1. TbPdSb$_{2}$ (P4/nmm): r²SCAN mean Bader charge on terbium atoms 1.60 e, mean Bader charge on palladium atoms -0.63 e, mean Bader charge on antimony atoms -0.49 e